DFT results

Q: What does r2SCAN+rVV10 give for La2ZnBi4 (#115)?
A: The ε_2^inter(3 eV) is 19 and the ε_2^inter(5 eV) is 6.8.

Q: What does r2SCAN+rVV10 give for 1T-IrTe2?
A: The ε_2^inter(0.5 eV) is 30, the ε_2^inter(0.75 eV) is 25, the ε_2^inter(1 eV) is 27, the ε_2^inter(1.25 eV) is 19, the ε_2^inter(1.5 eV) is 11 and the ε_2^inter(2 eV) is 12.

Q: What does DFT (r2SCAN) give for CaPt3P (#99)?
A: The ε_2^inter(3 eV) is 11 and the ε_2^inter(5 eV) is 5.8.

Q: What does DFT (r2SCAN) give for ordered Mg1.5Zn3.5Au (#166)?
A: The ε_2^inter(0.5 eV) is 92, the ε_2^inter(0.75 eV) is 93, the ε_2^inter(1 eV) is 86, the ε_2^inter(1.25 eV) is 68, the ε_2^inter(1.5 eV) is 42 and the ε_2^inter(2 eV) is 26.

Task: estimate the DFT (r2SCAN) result for Y3PtIn5 (#189).
Answer: ε_2^inter(0.5 eV) 35, ε_2^inter(0.75 eV) 30, ε_2^inter(1 eV) 23, ε_2^inter(1.25 eV) 22, ε_2^inter(1.5 eV) 22 and ε_2^inter(2 eV) 25

Q: What does DFT (r2SCAN) give for Nb6C3N (#146)?
A: The ε_2^inter(3 eV) is 15 and the ε_2^inter(5 eV) is 11.

Q: What does DFT (r2SCAN) give for La2O3-type U2N3?
A: The ε_2^inter(3 eV) is 10 and the ε_2^inter(5 eV) is 8.7.

Task: estimate the DFT (r2SCAN) result for VW2Mo2 (#166).
Answer: ε_2^inter(3 eV) 21 and ε_2^inter(5 eV) 24